amorphous SiO2 with 4.1 OH per nm², reaction O-H* + Ru(tmm)(CO)3 → O-Ru(CO)3(tmm·H)* (Ru(tmm)(CO)3 = tricarbonyl(trimethylenemethane)ruthenium) at a full inhibitor layer of methanesulfonic acid (bound by MeSO3H + OH* → CH3SO3* + H2O; 3.4 per nm²), less one molecule per cell,, 1.45 nm² cell by ωB97M-V//r2SCAN+rVV10 (remark: not checked against measurements; one patch of a glass that a learned potential made; the slab has a lower form) -> ΔE_rxn (separated reactants → adsorbed products) -0.28 eV
clean Cu(111), reaction MoO2Cl2 → MoO2Cl* + Cl* at a full inhibitor layer of 3-hexyne (bound by hexyne → C6H9* + ½ H2; 2.7 per nm²), less one molecule per cell,, in-plane cell area 1.48 nm² by rev-vdW-DF2//r2SCAN+rVV10 (remark: not checked against measurements; the inhibitors move aside, over an unknown barrier) -> ΔE_rxn (separated reactants → adsorbed products) -1.55 eV
cleavage of adsorbed SiHOCH(CH2N(CH3)2)(CH3) into surface-bound 1-dimethylamino-2-propoxide and SiH on the silicon-terminated (111) face of NiSi2, dmap: 1-dimethylamino-2-propoxide by r2SCAN+rVV10//rev-vdW-DF2 (remark: not checked against measurements) -> reaction energy for separately adsorbed reactants and products -0.42 eV
otherwise H-covered Si(001)-2×1, with one C atom as the first atom's partner in its dimer, reaction Cl* + H* → HCl(g) (recombinative desorption) at neighbouring atoms of two dimers in one row (Si-Cl and Si-H), 2.36 nm² cell by RPBE//r2SCAN+rVV10 (remark: not checked against measurements; a state with two lone dangling bonds may have a lower, spin-polarized form) -> reaction energy with products at infinite separation 2.87 eV, pre-desorption reaction energy (to adsorbed products) 2.85 eV, ΔE_des of the gaseous product 0.02 eV
reaction Ti(N(CH3)2)2(C2H4)Cl* → Ti(N(CH3)2)2Cl* + C2H4* on Al-terminated γ-TiAl(110) by RPBE//rev-vdW-DF2 (remark: this method puts whole depositions too far uphill) -> reaction energy for separately adsorbed reactants and products 0.06 eV
CCCC* → CCC* + C* on Si-terminated TaSi2(10-12) by r2SCAN+rVV10//rev-vdW-DF2 (remark: not checked against measurements; the surface itself rearranges) -> reaction energy for separately adsorbed reactants and products 0.61 eV
the reaction CH3C(CH)CH2* → CH2C(CH)CH2* + H* on Ru(10-15) by r2SCAN+rVV10//rev-vdW-DF2 (remark: not checked against measurements) -> reaction energy for separately adsorbed reactants and products -0.75 eV
Al–ligand bond scission in Al(N(CH3)2)3* giving Al(N(CH3)2)2* + N(CH3)2* on the Al/Rh termination of RhAl(110) by r2SCAN+rVV10//rev-vdW-DF2 (remark: this method puts whole depositions too far uphill) -> reaction energy for separately adsorbed reactants and products -0.08 eV
loss of one H atom from adsorbed CH3C(O)O to the Rh(211) surface, leaving CH2C(O)O* and H* by r2SCAN+rVV10//rev-vdW-DF2 (remark: not checked against measurements; the slab's lower magnetic state isn't used) -> reaction energy for separately adsorbed reactants and products 0.16 eV
the reaction O3* → O2* + O* on Pt(111) by r2SCAN+rVV10//rev-vdW-DF2 (remark: not checked against measurements) -> reaction energy for separately adsorbed reactants and products -1.98 eV
reaction W((CH3)3CN)* → W* + (CH3)3CN* on Si-terminated tetragonal WSi2(112) by rev-vdW-DF2 (remark: this method puts whole depositions too far uphill) -> reaction energy for separately adsorbed reactants and products 0.88 eV
the reaction PO* → O* + P* on Al-terminated θ-CuAl2(001) by rev-vdW-DF2 (remark: not checked against measurements) -> reaction energy for separately adsorbed reactants and products -1.72 eV
CH2NH2(a) → CH2(a) + NH2(a), TiN(100), N/Ti termination by RPBE//rev-vdW-DF2 (remark: not checked against measurements) -> reaction energy for separately adsorbed reactants and products 0.76 eV
reaction Ni(cyclo[C(CHCH3)CHCHCHCH])(EtCp)* → Ni(EtCp)* + cyclo[C(CHCH3)CHCHCHCH]* on Al/Ni-terminated NiAl(110) by rev-vdW-DF2 (remark: this method puts whole depositions too far uphill) -> reaction energy for separately adsorbed reactants and products -1.13 eV
a-Al2O3 surface, OH coverage 7.2 nm⁻², etch step *Al + *OH + HF(g) + NH3(g) → *Al-F + H2O(g) + NH3(g) (HF turning OH into H2O, with NH3 as the proton's relay), 1.11 nm² slab cell by rev-vdW-DF2//r2SCAN+rVV10 (remark: not checked against measurements; one patch of a glass that a learned potential made; other bonds change too; the surface is metastable, as it has a lower form) -> most favorable ΔEr among the sites examined, with reactants and products both at infinite separation -0.68 eV
reaction CH4* → CH3* + H* on Al-terminated RuAl(100) precovered with 7.4 CH3 per nm², slab cell with a surface area of 1.07 nm² by rev-vdW-DF2 (remark: not checked against measurements; the layer rearranges into a higher form than its reference, and a lower one may exist) -> reaction energy for separately adsorbed reactants and products 0.70 eV